DFT results

| formula | space group | case | theory | result |
|---|---|---|---|---|
| Mo3VSe3Te5 | P3m1 | - | HSE06 hybrid DFT | largest single-site spin moment (m_max) 1.394 μB |
| monoclinic Ni2VPO7 | Cm | spins up-up-down | ωB97X | largest single-site spin moment (m_max) 1.741 μB; ΔE with respect to the FM-start solution 0.046 meV per Ni atom |
| hexagonal plutonium trifluoride | P63/m | - | HSE06 hybrid DFT | largest single-site spin moment (m_max) 4.966 μB |
| rhombohedral erbium oxyfluoride | - | - | DFT-LDA | largest single-site spin moment (m_max) 2.853 μB |